## interstitial O near the interface of Hf0.5Zr0.5O2/SiO2 on Si(001), 0.9 Å into the amorphous SiO2 from interface 1, the upper (001) face of Si against SiO2, bonded to 2 Si at charge +1, bonded to 2 Si at charge -2
HSE06 results
remark: one site in one model; its rebonding leaves an atom further out short of a bond; the defect moves or rebonds away from this site; not converged with the cell's size; its depth differs with its charge; this method missed its lab check
Hubbard U of the defect level, U_eff, with q = -1 as the middle charge state: -2.03 eV

## near-interface O interstitial in the m-HfO2(001)/a-SiO2 stack, 5.1 Å into the monoclinic HfO2 from interface 2, bonded to 3 Hf + 1 O at charge +2, bonded to 3 Hf at charge -2
HISS results
remark: one site in one model; the defect moves or rebonds away from this site; the same calculation in HSE06 missed its lab check
Hubbard U of the defect level, U_eff, with q = 0 as the middle charge state: 1.57 eV
Hubbard U of the defect level, U_eff, with q = -1 as the middle charge state: -0.67 eV

## N substituting for O near the a-Al2O3/a-InGaZnO4 interface, 2.6 Å deep in the a-Al2O3 layer measured from interface 2, bonded to 2 Al
HSE06 results
remark: one site in one model; not converged with the cell's size; its depth differs with its charge; this method missed its lab check
Hubbard U of the defect level, U_eff, with q = +2 as the middle charge state: 0.81 eV
Hubbard U of the defect level, U_eff, with q = +1 as the middle charge state: 0.63 eV

## interstitial H near the SiO2/Si(111) interface, 0.1 Å from interface 1 in a-SiO2, bonded to 2 Si for q = +1 and to 1 Si for q = -1
r2SCAN results
remark: one site in one model; the same calculation in HSE06 missed its lab check
Hubbard U of the defect level, U_eff, with q = 0 as the middle charge state: 0.06 eV

## Mo on Al's site near the interface of amorphous Al2O3 on monolayer MoS2, 5.0 Å into the amorphous Al2O3 from interface 1, at a site bonded to 4 O
HISS results
remark: one site in one model; includes a wider rearrangement of the stack; not converged with the cell's size; the same calculation in HSE06 missed its lab check
Hubbard U of the defect level, U_eff, with q = +2 as the middle charge state: 1.41 eV

## a C vacancy near the interface of SiO2 on 4H-SiC(11-20), 0.7 Å into the 4H-SiC from interface 1, at a site bonded to 4 Si
HSE06 results
remark: one site in one model; the defect moves or rebonds away from this site; includes a wider rearrangement of the stack; not converged with the cell's size; this method missed its lab check
Hubbard U of the defect level, U_eff, with q = +1 as the middle charge state: 0.22 eV

## As on Ga's site near the interface of HfO2 on GaAs(110), 4.9 Å into the GaAs from interface 2, the lower (110) face of GaAs against HfO2, at a site bonded to 4 As
HISS results
remark: one site in one model; the same calculation in HSE06 missed its lab check
Hubbard U of the defect level, U_eff, with q = +1 as the middle charge state: 0.40 eV
Hubbard U of the defect level, U_eff, with q = 0 as the middle charge state: 0.94 eV
Hubbard U of the defect level, U_eff, with q = -1 as the middle charge state: -0.65 eV

## interstitial Si near the interface of Si4O5N2 on Si(001), interface 1, 1.6 Å deep in Si, 5 bonded Si neighbours when charged +2, 4 when charged -1
HISS results
remark: one site in one model; the defect moves or rebonds away from this site; the same calculation in HSE06 missed its lab check
Hubbard U of the defect level, U_eff, with q = 0 as the middle charge state: 1.11 eV